DFT results

When CSi₃ (space group P-4m2) is calculated with DFT-LDA, the D(E) averaged from about 0.2 eV below to about 0.2 eV above EF is 0.142 states/eV per atom.

When LiHgSnSb₂ (space group P-4m2) is calculated with DFT (PBE), the D(E) averaged from about 0.2 eV below to about 0.2 eV above EF is 0.301 states/eV per atom.